formula	case	theory	smallest distance between an oxygen atom and any molybdenum atom [Å]	Bader-analysis charge state of the oxygen solute (negative = electrons gained) [e]	additional expansion perpendicular to the boundary plane vs. the clean boundary [Å]
symmetric [1-10] tilt boundary Σ19 (116) with O solute in its core in body-centred cubic Mo	interstitial segregant, 1.63 atoms/nm² of boundary	r²SCAN	2.01	-1.22	0.14